DFT results

polar orthorhombic (Pca21) Hf₀.₅Zr₀.₅O₂ with Dy on 12.5% of the cation sites and compensating vacancies on 3.12% of the O sites, zero stress, single Hf₁₄Zr₁₄Dy₄O₆₂ SQS, single domain, axis 1 ∥ long axis, axis 3 ∥ P (fluorite reference)
functional: HSE06
remark: not checked against measurements; functionals disagree widely
piezoelectric constant e33: -0.50 C/m²

wurtzite AlN co-doped with Mg (16.7% of cation sites) and Ge (16.7% of cation sites), zero stress, single Al₃₂Mg₈Ge₈N₄₈ SQS, monodomain state
functional: r2SCAN+rVV10
remark: not checked against measurements
piezoelectric constant e33: 1.34 C/m²
piezoelectric constant e31: -0.56 C/m²
piezoelectric constant e15: -0.32 C/m²
piezoelectric constant e31,f of a clamped film: -0.95 C/m²